Simulation summary

r2SCAN+rVV10 run on a free-standing (001) film of 6 cation layers cut from antipolar orthorhombic (Pbca) ZrO2, indexed on a 10.1 × 5.3 × 5.1 Å cell, bare, doped with 2 La for Zr and 1 O vacancy per 53 Å² cell, dopants in the middle layers (remark: not checked against measurements; the doped film is only metastable) finished: mean doping-induced bond-vector change in cation layer 1 from the surface, averaged over both faces = 0.10 Å, mean doping-induced bond-vector change in cation layer 2 from the surface, averaged over both faces = 0.24 Å, mean doping-induced bond-vector change in cation layer 3 from the surface, averaged over both faces = 0.39 Å
r2SCAN+rVV10 run on a free-standing (001) film of 6 cation layers cut from monoclinic (P21/c) ZrO2, 2×1 cell, bare, doped with 2 Dy for Zr and 1 O vacancy per 54 Å² cell, dopants in the second cation layer (remark: not checked against measurements; includes a lasting rearrangement of the host) finished: mean change on doping in the bond vectors of cation layer 1, counted from the face near the dopants = 0.74 Å, mean change on doping in the bond vectors of cation layer 2, counted from the face near the dopants = 0.43 Å, mean change on doping in the bond vectors of cation layer 3, counted from the face near the dopants = 0.06 Å, mean change on doping in the bond vectors of cation layer 4, counted from the face near the dopants = 0.03 Å, mean change on doping in the bond vectors of cation layer 5, counted from the face near the dopants = 0.01 Å, mean change on doping in the bond vectors of cation layer 6, counted from the face near the dopants = 0.01 Å
r2SCAN+rVV10 run on freestanding (001)-oriented Hf0.5Zr0.5O2 thin film 6 cation layers thick, cut from the ferroelectric orthorhombic Pca2_1 phase, P along c, Hf/Zr alternating planes, 1×2, +P face capped with 2 OH⁻ and −P face with 2 H⁺, 1×Ba_Hf and 1×V_O per 53 Å² cell, dopants in the topmost cation layer at the H⁺-capped −P face (remark: not checked against measurements) finished: mean doping-induced bond-vector change in cation layer 1 from the positive polar face = 0.00 Å, mean doping-induced bond-vector change in cation layer 2 from the positive polar face = 0.01 Å, mean doping-induced bond-vector change in cation layer 3 from the positive polar face = 0.02 Å, mean doping-induced bond-vector change in cation layer 4 from the positive polar face = 0.06 Å, mean doping-induced bond-vector change in cation layer 5 from the positive polar face = 0.29 Å, mean doping-induced bond-vector change in cation layer 6 from the positive polar face = 0.63 Å
r2SCAN+rVV10 run on a free-standing (100) film of 6 cation layers cut from β (C2/m) Ga2O3, indexed on a 12.2 × 3.0 × 5.8 Å cell, 2×1 cell, bare, doped with 1 Sn for Ga and 1 N for O per 35 Å² cell, dopants in the second cation layer (remark: not checked against measurements) finished: mean change on doping in the bond vectors of cation layer 1, counted from the face near the dopants = 0.02 Å, mean change on doping in the bond vectors of cation layer 2, counted from the face near the dopants = 0.10 Å, mean change on doping in the bond vectors of cation layer 3, counted from the face near the dopants = 0.07 Å, mean change on doping in the bond vectors of cation layer 4, counted from the face near the dopants = 0.02 Å, mean change on doping in the bond vectors of cation layer 5, counted from the face near the dopants = 0.01 Å, mean change on doping in the bond vectors of cation layer 6, counted from the face near the dopants = 0.00 Å
r2SCAN+rVV10 run on free-standing (101) slab of tetragonal (P42/nmc) HfO2 with 6 cation layers, indexed on a 3.6 × 3.6 × 5.2 Å cell, with 2 H2O taken up on each face, doped with 1 La for Hf and 1 interstitial H per 45 Å² cell, dopants in the outermost cation layer at the face with the lower vacuum level before doping (remark: not checked against measurements; includes the doped film's leaving its phase; sensitive to the arrangement of H) finished: mean change on doping in the bond vectors of cation layer 1, counted from the face with the higher vacuum level before doping = 0.08 Å, mean change on doping in the bond vectors of cation layer 2, counted from the face with the higher vacuum level before doping = 0.19 Å, mean change on doping in the bond vectors of cation layer 3, counted from the face with the higher vacuum level before doping = 0.36 Å, mean change on doping in the bond vectors of cation layer 4, counted from the face with the higher vacuum level before doping = 0.49 Å, mean change on doping in the bond vectors of cation layer 5, counted from the face with the higher vacuum level before doping = 0.52 Å, mean change on doping in the bond vectors of cation layer 6, counted from the face with the higher vacuum level before doping = 0.53 Å
r2SCAN+rVV10 run on unsupported (001) nanosheet comprising 6 cationic layers of m-Hf0.5Zr0.5O2 (P21/c), Hf and Zr in alternate planes, 2×1 cell, bare, doped with 1 N for O and 1 F for O per 53 Å² cell, dopants in the second cation layer at the face with the lower vacuum level before doping (remark: not checked against measurements) finished: mean change on doping in the bond vectors of cation layer 1, counted from the face with the higher vacuum level before doping = 0.00 Å, mean change on doping in the bond vectors of cation layer 2, counted from the face with the higher vacuum level before doping = 0.00 Å, mean change on doping in the bond vectors of cation layer 3, counted from the face with the higher vacuum level before doping = 0.01 Å, mean change on doping in the bond vectors of cation layer 4, counted from the face with the higher vacuum level before doping = 0.04 Å, mean change on doping in the bond vectors of cation layer 5, counted from the face with the higher vacuum level before doping = 0.13 Å, mean change on doping in the bond vectors of cation layer 6, counted from the face with the higher vacuum level before doping = 0.08 Å